Calculated properties

O₁₂Si₄Sr₂Th (P4/nbm) was studied in r2SCAN, where its bulk modulus B_0 equals 128 GPa.